Simulation summary

crystal; theory; d_min(Al–Cu), adsorbate Al to surface Cu [Å]; Al-Cl bond length of the adsorbed species [Å]
AlCl adsorbed on the Cu (111) facet; rev-vdW-DF2; 2.41; 2.10